Task: estimate the r2SCAN result for Re2SrO7 (C2/c, #15) (ISPIN = 1).
Answer: atomic volume 11.9 Å³ per atom

Task: estimate the PBEsol+DMFT at 600 K with a fixed double counting, paramagnetic result for VNbSe6 (Pm, #6) (double counting: fixed, bands: pbesol, kelvin: 600).
Answer: DMFT bandgap E_g in the PM phase 0.0 eV, mass enhancement m*/m from DFT+DMFT 3.83, DMFT Sommerfeld coefficient per mole of formula units 63.7 mJ/(mol K²), largest persistent on-site moment along one axis in the paramagnetic DMFT solution 1.33 Bohr magnetons and max. local √⟨m_z²⟩ (DMFT) 2.09 Bohr magnetons